Simulation summary

* Cd2SeS(100) slab (space group Pmn21, No. 31), 4.3 Å thick film: r²SCAN electron affinity 3.71 eV